{"compound": "HfPdSi", "space_group": "Pnma", "system": "(001) surface, 11.3 Å film", "method": "GGA-PBEsol", "surface energy [J/m²]": 2.64}